Compound, Space group, Functional, Remark, E_form [eV/atom], lab value
ZrVCu2Ge4, P4mm, PET-OMat-S (machine-learned potential), -, -0.28, -
Li2MoF6, P312, MS-B86bl, -, -2.52, -
HfSSe, Pm, SevenNet-0 (machine-learned potential), doubtful: it includes the strain energy of another functional's geometry, -1.46, -
PuAl3, Pm-3m, SevenNet-l3i5 (machine-learned potential), not the ground state, -0.10, "PuAl3 (phase not stated): formation enthalpy = -180.8 kJ/mol, or -0.4685 eV/atom"
BaVNiP2, I-4m2, SCAN, doubtful: it includes the strain energy of another functional's geometry, -0.99, -
ordered Ba1.5Sr0.5GeO3, P-3m1, HSE, -, -2.37, -
C5H4N2O3Te2, P-1, r2SCAN+D4, doubtful: it includes the strain energy of another functional's geometry, -0.29, -
AuCu4In, Cmmm, AM05, doubtful: it includes the strain energy of another functional's geometry, -0.04, -